DFT results

| formula | space group | theory | result |
|---|---|---|---|
| Zr2In5 | P4/mbm | r2SCAN | mean Bader basin volume (Zr) 17.4 Å³; mean Bader basin volume (In) 26.2 Å³ |
| K4CuAuSb2 | C2/m, #12 | r²SCAN+rVV10 | mean Bader basin volume (K) 23.7 Å³; mean Bader basin volume (Cu) 26.7 Å³; mean Bader basin volume (Au) 37.5 Å³; mean Bader basin volume (Sb) 48.7 Å³ |
| Ca2CoTiO6 | P2_1/c, #14 | r²SCAN+U | mean Bader basin volume (Ca) 11.0 Å³; mean Bader basin volume (Co) 6.6 Å³; mean Bader basin volume (Ti) 6.7 Å³; mean Bader basin volume (O) 11.7 Å³ |
| Al2(SeO3)3 | P63/m | r2SCAN | mean Bader basin volume (Al) 3.2 Å³; mean Bader basin volume (Se) 16.6 Å³; mean Bader basin volume (O) 14.1 Å³ |
| MnSnF6 | Fm-3m, #225 | r²SCAN+U | mean Bader basin volume (Mn) 9.9 Å³; mean Bader basin volume (Sn) 9.3 Å³; mean Bader basin volume (F) 16.6 Å³ |
| ordered Mg0.75Zn0.25O | Pmmm, #47 | r2SCAN | mean Bader basin volume (Mg) 4.5 Å³; mean Bader basin volume (Zn) 8.5 Å³; mean Bader basin volume (O) 13.3 Å³ |
| Ca2Mg3Rh2 | C2/m | r2SCAN | mean Bader basin volume (Ca) 15.3 Å³; mean Bader basin volume (Mg) 11.1 Å³; mean Bader basin volume (Rh) 44.2 Å³ |
| Sr4AuN2 | Cmcm | r²SCAN+rVV10 | mean Bader basin volume (Sr) 20.7 Å³; mean Bader basin volume (Au) 41.3 Å³; mean Bader basin volume (N) 23.2 Å³ |
| Cs2Rb2BeAs2 | R-3m, #166 | r²SCAN+rVV10 | mean Bader basin volume (Cs) 42.9 Å³; mean Bader basin volume (Rb) 32.1 Å³; mean Bader basin volume (Be) 4.9 Å³; mean Bader basin volume (As) 56.9 Å³ |
| ordered Mn2Ga0.5Al2.5 | C2/m, #12 | r2SCAN | mean Bader basin volume (Mn) 15.6 Å³; mean Bader basin volume (Ga) 17.1 Å³; mean Bader basin volume (Al) 14.3 Å³ |
| ordered Ba0.5Sr0.5Mg | P4/mmm, #123 | r2SCAN | mean Bader basin volume (Ba) 36.4 Å³; mean Bader basin volume (Sr) 26.0 Å³; mean Bader basin volume (Mg) 47.5 Å³ |
| Cs2NpNb3O12 | R-3m, #166 | r2SCAN | mean Bader basin volume (Cs) 38.1 Å³; mean Bader basin volume (Np) 13.1 Å³; mean Bader basin volume (Nb) 8.9 Å³; mean Bader basin volume (O) 15.2 Å³ |
| NaPb2OsO6 | P21/c | r2SCAN | mean Bader basin volume (Na) 7.7 Å³; mean Bader basin volume (Pb) 19.8 Å³; mean Bader basin volume (Os) 9.4 Å³; mean Bader basin volume (O) 13.3 Å³ |
| Sc2IO6 | P42/mnm | r2SCAN | mean Bader basin volume (Sc) 8.5 Å³; mean Bader basin volume (I) 10.7 Å³; mean Bader basin volume (O) 13.6 Å³ |
| SbBO3 | Cc, #9 | r²SCAN+rVV10 | mean Bader basin volume (Sb) 19.2 Å³; mean Bader basin volume (B) 1.5 Å³; mean Bader basin volume (O) 15.9 Å³ |
| Yb2Cr2C3 | C2/m, #12 | r2SCAN | mean Bader basin volume (Yb) 15.1 Å³; mean Bader basin volume (Cr) 10.3 Å³; mean Bader basin volume (C) 14.2 Å³ |
| C9H12O8Zn | P-1, #2 | r²SCAN+rVV10 | mean Bader basin volume (Zn) 9.9 Å³; mean Bader basin volume (H) 4.1 Å³; mean Bader basin volume (C) 8.6 Å³; mean Bader basin volume (O) 16.3 Å³ |
| Ta2MoO6 | P4_2/mnm, #136 | r²SCAN+U | mean Bader basin volume (Ta) 9.1 Å³; mean Bader basin volume (Mo) 13.6 Å³; mean Bader basin volume (O) 12.6 Å³ |
| LaCuSe2 | P2/m, #10 | r²SCAN+rVV10 | mean Bader basin volume (La) 21.5 Å³; mean Bader basin volume (Cu) 15.2 Å³; mean Bader basin volume (Se) 32.4 Å³ |
| quadruple perovskite CaCu3Mn4O12 | Im-3 | r²SCAN+U | mean Bader basin volume (Ca) 10.3 Å³; mean Bader basin volume (Cu) 9.0 Å³; mean Bader basin volume (Mn) 6.6 Å³; mean Bader basin volume (O) 10.3 Å³ |
| NaLiRuO3 | C2/m, #12 | r2SCAN | mean Bader basin volume (Na) 7.2 Å³; mean Bader basin volume (Li) 3.2 Å³; mean Bader basin volume (Ru) 11.0 Å³; mean Bader basin volume (O) 13.2 Å³ |
| YbZnPb | P6_3mc, #186 | r2SCAN | mean Bader basin volume (Yb) 18.1 Å³; mean Bader basin volume (Zn) 20.2 Å³; mean Bader basin volume (Pb) 33.8 Å³ |
| L10 PdZn | - | r2SCAN | mean Bader basin volume (Pd) 16.7 Å³; mean Bader basin volume (Zn) 11.2 Å³ |
| PdTi4S8 | C2/m, #12 | r2SCAN | mean Bader basin volume (Pd) 15.7 Å³; mean Bader basin volume (Ti) 8.8 Å³; mean Bader basin volume (S) 23.7 Å³ |
| Ba2GaRuO6 | Fm-3m, #225 | r2SCAN | mean Bader basin volume (Ba) 20.1 Å³; mean Bader basin volume (Ga) 7.1 Å³; mean Bader basin volume (Ru) 9.8 Å³; mean Bader basin volume (O) 11.7 Å³ |
| GdPd2Si2 | I4/mmm, #139 | r2SCAN | mean Bader basin volume (Gd) 17.0 Å³; mean Bader basin volume (Pd) 18.8 Å³; mean Bader basin volume (Si) 15.7 Å³ |
| Ca5Pd2In | I4/mcm, #140 | r2SCAN | mean Bader basin volume (Ca) 16.9 Å³; mean Bader basin volume (Pd) 38.1 Å³; mean Bader basin volume (In) 65.1 Å³ |
| Zr2Cr4Al3C3 | C2/c | r2SCAN | mean Bader basin volume (Zr) 13.6 Å³; mean Bader basin volume (Cr) 11.1 Å³; mean Bader basin volume (Al) 16.3 Å³; mean Bader basin volume (C) 10.8 Å³ |
| IrPd4Al5 | P4/mmm, #123 | r2SCAN | mean Bader basin volume (Ir) 24.3 Å³; mean Bader basin volume (Pd) 21.5 Å³; mean Bader basin volume (Al) 6.0 Å³ |
| K3PuO4 | Cmmm, #65 | r²SCAN+U | mean Bader basin volume (K) 19.8 Å³; mean Bader basin volume (Pu) 15.7 Å³; mean Bader basin volume (O) 16.5 Å³ |
| Sr3Pa2PuP6 | C2/m, #12 | r²SCAN+rVV10 | mean Bader basin volume (Sr) 19.2 Å³; mean Bader basin volume (Pa) 20.8 Å³; mean Bader basin volume (Pu) 21.5 Å³; mean Bader basin volume (P) 31.2 Å³ |
| Ba2Pd3Sn4Ge | P-4m2, #115 | r2SCAN | mean Bader basin volume (Ba) 26.5 Å³; mean Bader basin volume (Pd) 24.4 Å³; mean Bader basin volume (Sn) 24.9 Å³; mean Bader basin volume (Ge) 23.9 Å³ |